Calculated properties

compound & space group & system & method & remark & hole mass (harmonic mean over directions) [m_e] \\
\hline
CuBiSbCl & R3m & 1 GPa & SCAN & doubtful & 0.162 \\